Task: estimate the DFT (r2SCAN) result for an O atom (bonded to 1 In and 2 Ga; 2.75 Å from the defect) at an O vacancy holding two H (charge 0; as two H on metals; the missing O was bonded to 2 In, 1 Ga and 1 Zn; nearest metals In at 1.8 Å, Ga at 2.1 Å, Zn at 2.4 Å, In at 2.4 Å and In at 3.4 Å) in amorphous multicomponent oxide with In, Ga and Zn cations in a mole ratio of 2:3:1 (remark: not checked against measurements; a learned potential made the glass; with the core hole its sign may differ).
Answer: initial-state ΔBE(O 1s) vs. the O mean in the defect-free film -0.07 eV and initial-state O 1s core-level binding energy shift relative to the same atom in the defect-free structure -0.03 eV

Q: What does DFT (r2SCAN) give for an Al atom inserted into amorphous W<sub>4</sub>N (relaxed from the largest voids, mean over sites) (remark: a learned potential made the glass)?
A: The Bader charge of Al at the saddle point of the lowest-barrier hop is 2.05 e, the Al Bader volume in the transition state for the lowest-barrier migration hop is 5.1 Å^3, the Al magmom at the transition state of the easiest hop is 0.0 Bohr magnetons and the nearest-neighbour distance of Al at the saddle point of the lowest-barrier hop is 1.91 Å.

Task: estimate the PBEsol ΔSCF on r²SCAN+rVV10 geometries result for a surface O atom (bonded to H and 2 Hf, and to Zr of the adsorbate; 2.2 Å below the adsorbate-free surface's top heavy atom) beside intact adsorbed ZrCl4 on amorphous HfO<sub>2</sub> surface at a coverage of 6.7 OH per nm² (coverage 0.84 per nm²) (remark: its lab check passed, but had no case like this; one small patch, and a learned potential made the glass; a bond of the surface opens).
Answer: O 1s XPS binding energy referred to the vacuum level of the surface before adsorption and calibrated to a single measured peak 536.60 eV and XPS chemical shift of O 1s from the substrate component 2.09 eV

Task: estimate the r²SCAN with half a core hole result for an O atom (neighbours Zn at 1.96 Å (which has 4 O), Zn at 1.98 Å (4 O), In at 2.05 Å (4 O); 2.93 Å from the defect) at an O vacancy (charge +2; the missing O was bonded to 1 In and 2 Zn; nearest metals Zn at 1.9 Å, Zn at 2.3 Å, In at 2.4 Å, Zn at 3.3 Å and In at 3.3 Å) in amorphous InGaZnO4 (cooled at 270 K/ps) (remark: such values missed their lab check; a learned potential made the glass).
Answer: O K-edge onset energy relative to that of the same atom in the defect-free cell -0.98 eV and defect-induced shift of the same atom's O K-edge absorption centroid 0.00 eV

Task: estimate the binary-encounter-Bethe (BEB) theory on Hartree-Fock orbitals with an ωB97M-V threshold result for gaseous CoI(CO)2 (name: dicarbonyliodocobalt) (remark: not checked against measurements; its ionization threshold is unsure; Hartree-Fock's electronic state may differ from DFT's).
Answer: total electron-impact ionization cross section at 10 eV 0.332 Å², total electron-impact ionization cross section at 12 eV 1.52 Å², total electron-impact ionization cross section at 15 eV 3.22 Å², total electron-impact ionization cross section at 20 eV 5.51 Å², total electron-impact ionization cross section at 30 eV 9.11 Å² and total electron-impact ionization cross section at 50 eV 12.0 Å²

Task: estimate the rev-vdW-DF2 result for the reaction cyclo[C(C(CH)(CH3))CHCHC(CH2)CHCH]* → cyclo[C(C(C)(CH3))CHCHC(CH2)CHCH]* + H* on Ru(0001) (remark: not checked against measurements).
Answer: ΔE of reaction with adsorbates at infinite separation -0.35 eV

Task: estimate the DFT (r2SCAN) result for the polar Pca2₁ phase of HfO<sub>2</sub> with 12.5 cat.% Gd and compensating vacancies on 3.12% of O sites ((001) film at 0% biaxial strain, one quasi-random Hf28Gd4O62 cell, single domain, axis 1 the long one and 3 along the polarization as counted from fluorite) (remark: not checked against measurements).
Answer: piezoelectric stress coefficient e<sub>33</sub> -0.85 C/m2, piezoelectric stress coefficient e<sub>31</sub> -0.87 C/m2, piezoelectric stress coefficient e<sub>32</sub> -1.11 C/m2, piezoelectric stress coefficient e<sub>15</sub> 0.00 C/m2 and piezoelectric stress coefficient e<sub>24</sub> 0.60 C/m2

Q: What does scalar-relativistic CCSD(T) give for a two-atom system of uncharged He and Re in free space (lowest electronic state found, relative to the separate atoms) (remark: not checked against measurements)?
A: The energy relative to the separated atoms at R = 0.4 Å is 481.4 eV, the energy relative to the separated atoms at R = 0.45 Å is 347.3 eV and the energy relative to the separated atoms at R = 0.5 Å is 254.2 eV.

Q: What does RPBE//r²SCAN+rVV10 give for the etch step (*O)2SiF2 + HF(g) → (*O)SiF3 + *OH (HF breaking the Si-O back bond; once the site has reacted with 1 HF) on amorphous SiO<sub>2</sub> surface with 4.1 OH nm⁻² (at a site where one Si atom starts bonded to F at 1.57, F at 1.58, O at 1.59, O at 1.61 Å, 1.45 nm² cell) (remark: r2SCAN+rVV10 missed its lab check on barriers; one patch of a glass that a learned potential made; one site of one small amorphous model; the surface is metastable, as it has a lower form)?
A: The reaction barrier with respect to the adsorbed reactant is 1.41 eV, the TS energy relative to separated reactants is 1.13 eV and the reverse activation barrier, E<sub>a</sub>,rev is 1.62 eV.

Task: estimate the PBEsol ΔSCF on r²SCAN geometries result for a Ta atom (bonded to 5 N at 2.17 to 2.27 Å and 1 Ta at 2.85 Å; 2.1 Å from the defect's centre; 4.5 Å into the electrode from the electrode's outer plane) at an N vacancy (4.4 Å into the electrode from the electrode's outer plane) in a stack of amorphous HfO2 between TaN(001) electrodes with 4.8 more O per nm² (remark: atoms' shifts narrowly missed their lab check; one small model of the interface; the stack has a lower, rebuilt form).
Answer: ΔE<sub>B</sub>(Ta 4f) relative to the same atom in the defect-free system -0.57 eV, contribution of initial-state effects to the tantalum 4f XPS shift compared with the same atom without the defect -0.70 eV and final-state component of the Ta 4f CLS vs. the same atom in the defect-free cell 0.13 eV

Task: estimate the PBEsol on HSE06 geometries result for the vacancy–vacancy complex (V<sub>Ga</sub>–V<sub>P</sub>) in GaP (charge -1, spin 1/2, about Cs symmetry, nucleus: P with 4 Ga at 2.36 to 2.37 Å, 5.84 Å from the atom with the most spin, mean of 2 alike) (remark: this charge is never the stable one; the isotropic part lacks core polarization; in a test radical the isotropic part was over 25% off the all-electron value).
Answer: ³¹P Fermi contact hyperfine constant 25.0 MHz and ³¹P anisotropic hyperfine coupling constant b (A∥ = a + 2b) 2.95 MHz

Task: estimate the hybrid DFT (HSE06) result for monoclinic (P21/c) Hf0.5Zr0.5O2 with Cr on 18.8% of the cation sites and compensating vacancies on 4.69% of the O sites (stress-free, one quasi-random Hf13Zr13Cr6O61 cell) (remark: not checked against measurements).
Answer: calculated E<sub>gap</sub> (counting any defect levels) 3.66 eV